Computed values

BEEF-vdW predicts that the (010) surface of Pt5Al (Cmmm) (17.5 Å film) has a theoretical band gap Eg of 0.00 eV.

AM05 predicts that a thin film exposing the (110) face of Co2Pt (about 7 Å thick ({100} on the underlying cubic axes), with Ni for the outermost Co) has a theoretical band gap Eg of 0.00 eV.

HSE gives Pb3Sn2S2Te3 (Cm, monoclinic) a theoretical band gap Eg of 0.36 eV.

HSE gives the (1 0 0) face of Pt4CuAl3 (Fmmm, orthorhombic) (5.9 Å film) a theoretical band gap Eg of 0.00 eV.

WC gives Ca2La2AlGaS8 (Pm) a theoretical band gap Eg of 1.39 eV.

GGA-PBEsol gives Zr8Ni2AlGa (P422, tetragonal) a theoretical band gap Eg of 0.00 eV.

GAM predicts that the (0 1 0) face of Ti3In2Se6 (C2/m, monoclinic) (5.3 Å film) has a theoretical band gap Eg of 0.00 eV.

SCAN+rVV10 gives MoB (Pnma, orthorhombic) a theoretical band gap Eg of 0.00 eV. In the lab, MoB (phase not stated) shows a band gap of 0 eV (a metal, no gap).

LDA gives Ga7Al3 (C2/m) a theoretical band gap Eg of 0.00 eV.

HSE06+D3 predicts that a 2D form of TiS3 (Cmcm, orthorhombic) (3 layers) has a theoretical band gap Eg of 1.02 eV. As measured, bulk TiS3 (P21/m) has a band gap of 1.3 eV.

HSE06+D3(BJ) gives ZrSn2S2Se4 (Cm, monoclinic) a theoretical band gap Eg of 0.94 eV.

r2SCAN+rVV10 predicts that the (0 0 1) face of Sc2BiO (P4/nmm, tetragonal) (8.3 Å film) has a theoretical band gap Eg of 0.00 eV.

HSE03 gives the (10-10) face of RhNiP (P-62m, hexagonal) (20.4 Å film) a theoretical band gap Eg of 0.00 eV.

HSE gives the (0 1 0) face of LuYO4 (Cm, monoclinic) (9.1 Å film) a theoretical band gap Eg of 3.76 eV.

HSE predicts that the (1 1 0) face of Hf2ZrN (Pnna, orthorhombic) (9.4 Å film) has a theoretical band gap Eg of 0.00 eV.

HSE gives the (110) surface of SrCa2Al (P4mm) (10.9 Å film) a theoretical band gap Eg of 0.00 eV.

PBEsol+DMFT predicts that MgCo3Al2 (P4/mmm, tetragonal) has a theoretical band gap Eg of 0.00 eV.

HSE predicts that Cs4HF2Br (Pmmm, orthorhombic) has a theoretical band gap Eg of 4.31 eV.

HSEsol predicts that the (0 1 0) face of Ca2Cu2Ga (C2/c, monoclinic) (5.6 Å film) has a theoretical band gap Eg of 0.00 eV.

HSE12s predicts that the (1 1 0) face of RhBi4 (P4/nbm, tetragonal) (6.6 Å film) has a theoretical band gap Eg of 0.00 eV. Experiment gives bulk RhBi4 (hexagonal) a band gap of 0 eV (a metal, no gap).

HSE gives a thin film exposing the (10-10) face of Sr2Zn6Ga3 (about 13 Å thick (on the ordered crystal's own axes), with In for the outermost Ga) a theoretical band gap Eg of 0.00 eV.

PBEsol+U gives the (0 0 1) face of VO (P4/nmm, tetragonal) (4.5 Å film) a theoretical band gap Eg of 0.00 eV.

MS-B86bl predicts that Ce2TeSeF2 (P4mm, tetragonal) has a theoretical band gap Eg of 0.00 eV.

HSE predicts that the (1 0 0) face of VPdAu (I4mm, tetragonal) (11.0 Å film) has a theoretical band gap Eg of 0.00 eV.